additional ruthenium atom in the amorphous Ni60Nb40 matrix, inserted into the largest voids, then relaxed, average over sites / RPBE on r²SCAN geometries (remark: not checked against measurements; a learned potential made the glass) / heat of solution relative to bulk Ru 0.08 eV / solution energy at the saddle point of the lowest-barrier hop, relative to bulk Ru 1.37 eV
IrO2 (P4_2/mnm, tetragonal), Cu interstitial / optB86b-vdW on r²SCAN geometries (remark: not checked against measurements; a structure wasn't relaxed in its final electronic state) / heat of solution of Cu from bulk copper 2.99 eV
phosphosilicate glass with one P to eight Si (modelled as Si32P4O74), one CO2 molecule, at one cell's lowest site, centred 2.86 Å from the nearest atom of the undisturbed glass, closest contact C to O 2.83 Å / r²SCAN+rVV10 (remark: not checked against measurements; the glass is a bond-switching model) / gas insertion energy E_ins (w.r.t. the free gas, negative for binding) -0.46 eV / ZPE correction to the solution energy 0.02 eV
amorphous organosilicate dielectric (SiCOH) with a CH2 bridge fraction of 0.25 (model composition Si32C16O48H32), one H2 molecule, deepest energy well in a single cell, centered 2.91 Å from the closest atom of the undisturbed matrix, with a closest H–H contact of 2.79 Å / rev-vdW-DF2 on r²SCAN+rVV10 geometries (remark: not checked against measurements; the glass is a bond-switching model) / gas insertion energy E_ins (w.r.t. the free gas, negative for binding) -0.15 eV
W2C (P-31m), Al on W's site / PBEsol on r²SCAN geometries (remark: not checked against measurements) / E_sol(Al), μ_Al = E_bulk(Al), μ_W = E_bulk(W) 0.26 eV
additional molybdenum atom in the amorphous Ti47N33O20 matrix, inserted into the largest voids, then relaxed, average over sites / r2SCAN meta-GGA (remark: not checked against measurements; a learned potential made the glass; the glass settled further at some sites) / heat of solution relative to bulk Mo 1.43 eV
TaSi2 (P6_222, hexagonal), Au-for-Si substitution / r2SCAN meta-GGA (remark: not checked against measurements) / E_sol(Au), μ_Au = E_bulk(Au), μ_Si = E_bulk(Si) 1.53 eV
an extra Al atom in amorphous HfSiO4, charge +3, Fermi level at mid-gap, mean over cells' lowest sites / HSE06 on r²SCAN geometries (remark: not checked against measurements; a learned potential made the glass) / solution energy relative to a free Al atom -6.48 eV
porous OSG low-k dielectric (SiCOH) with Si:CH3 = 3:2 (represented by Si27C18O45H54), one triplet O2 molecule, lowest-energy site in one cell, centered 2.64 Å from the nearest atom of the pristine glass, shortest contact O–H 2.70 Å / rev-vdW-DF2 on r²SCAN+rVV10 geometries (remark: not checked against measurements; the glass is a bond-switching model; the search can miss sites where the gas takes an electron or reacts) / gas insertion energy E_ins (w.r.t. the free gas, negative for binding) -0.19 eV
TiN (Fm-3m, cubic), Ag-for-Ti substitution / r2SCAN meta-GGA (remark: not checked against measurements) / E_sol(Ag), μ_Ag = E_bulk(Ag), μ_Ti = E_bulk(Ti) 6.69 eV
Ca_i in a-SiCN:H ([H] = 39 at.%), charge state +2, E_F at midgap, averaged over the lowest-energy site of each cell / r²SCAN+rVV10 on r²SCAN geometries (remark: not checked against measurements; the glass is a bond-switching model; the glass settled further in some cells) / heat of solution relative to bulk Ca -0.03 eV / solution energy relative to a free Ca atom -2.27 eV
isolated Ru atom dissolved in borosilicate glass (B/Si = 4/15), charge state -1, E_F at midgap, averaged over the lowest-energy site of each cell / r²SCAN+rVV10 on r²SCAN geometries (remark: not checked against measurements; the glass is a bond-switching model) / heat of solution relative to bulk Ru 6.28 eV / solution energy relative to a free Ru atom -0.39 eV
Ti2AlN (P6_3/mmc, hexagonal), Co-for-N substitution / PBEsol on r²SCAN geometries (remark: not checked against measurements) / heat of solution of cobalt (references: bulk Co, N2) 7.13 eV
borosilicate glass with an atomic ratio B:Si = 4:15 (modeled as Si30B8O72), one Ar atom, lowest-energy site in one cell, centered 3.3 Å from the nearest atom of the pristine glass, shortest contact Ar–B 3.33 Å / r²SCAN on r²SCAN+rVV10 geometries (remark: not checked against measurements; the glass is a bond-switching model) / gas insertion energy E_ins (w.r.t. the free gas, negative for binding) -0.08 eV
amorphous hydrogenated silicon carbonitride (a-SiCN:H) containing 39 at.% hydrogen (Si36N22C28H54 model), one H2O molecule, lowest-energy site in one cell, centered 2.09 Å from the nearest atom of the pristine glass, shortest contact H–N 1.90 Å / r²SCAN on r²SCAN+rVV10 geometries (remark: not checked against measurements; the glass is a bond-switching model; for the intact gas, which may also react with the glass) / gas insertion energy E_ins (w.r.t. the free gas, negative for binding) -0.41 eV
WN (Pm-3m, cubic), Ni-for-N substitution / RPBE on r²SCAN geometries (remark: not checked against measurements) / heat of solution of nickel (references: bulk Ni, N2) 2.43 eV
CoAl (Pm-3m), C trapped at a vacancy of Co, C next to 1 Co and 4 Al, including the vacancy's formation, C taken from CH4 with release of H2, removed Co referred to the pure element / PBEsol on rescaled r²SCAN geometries (remark: not checked against measurements; run without spin, though r2SCAN would give the crystal moments) / dissolution energy neglecting zero-point vibrations 5.54 eV / solution energy E_sol with r²SCAN ZPE 4.98 eV
Ir (Fm-3m), interstitial S, most stable site, S next to 6 Ir, S taken from S2 gas / r2SCAN meta-GGA (remark: not checked against measurements; the small cell strains the interstitial, raising its energy) / dissolution energy neglecting zero-point vibrations 4.44 eV / solution energy E_sol including zero-point energy 4.51 eV
amorphous Zr2Al2O7, one He atom, at one cell's lowest site, centred 2.29 Å from the nearest atom of the undisturbed glass, closest contact He to O 2.38 Å / rev-vdW-DF2 on r²SCAN+rVV10 geometries (remark: not checked against measurements; a learned potential made the glass) / gas insertion energy E_ins (w.r.t. the free gas, negative for binding) 0.25 eV
H-free a-SiO_xC_y with 9 at.% C (cell composition Si42C10O64), one Cl2 molecule, lowest-energy site in one cell, centered 3.26 Å from the nearest atom of the pristine glass, shortest contact Cl–O 3.04 Å / rev-vdW-DF2 on r²SCAN+rVV10 geometries (remark: not checked against measurements; the glass is a bond-switching model; for the intact gas, which may also react with the glass) / gas insertion energy E_ins (w.r.t. the free gas, negative for binding) -0.64 eV
amorphous SiO2 of low density, one CO2 molecule, at one cell's lowest site, centred 3.04 Å from the nearest atom of the undisturbed glass, closest contact O to O 2.95 Å / r²SCAN on r²SCAN+rVV10 geometries (remark: not checked against measurements; the glass is a bond-switching model) / gas insertion energy E_ins (w.r.t. the free gas, negative for binding) -0.18 eV
amorphous Ga2O3, one H2O molecule, at one cell's lowest site, centred 2.24 Å from the nearest atom of the undisturbed glass, closest contact H to O 1.45 Å / PBE0-D3(BJ) on r²SCAN+rVV10 geometries (remark: not checked against measurements; a learned potential made the glass; bonds of the glass change; for the intact gas, which may also react with the glass; a lower site may be missing) / gas insertion energy E_ins (w.r.t. the free gas, negative for binding) -0.47 eV
additional scandium atom in the amorphous Al2O3 matrix, charge state +1, E_F at midgap, averaged over the lowest-energy site of each cell / DD-PBE0 on r²SCAN geometries (remark: not checked against measurements; a learned potential made the glass; the glass settled further in some cells; charge or spin leaves the guest in some cells) / solution energy relative to a free Sc atom -5.31 eV
glassy HfSiO4, one triplet O2 molecule, deepest energy well in a single cell, centered 3.04 Å from the closest atom of the undisturbed matrix, with a closest O–O contact of 2.94 Å / r²SCAN+rVV10 (remark: not checked against measurements; a learned potential made the glass; the search can miss sites where the gas takes an electron or reacts) / gas insertion energy E_ins (w.r.t. the free gas, negative for binding) -0.35 eV / ZPE correction to the solution energy 0.02 eV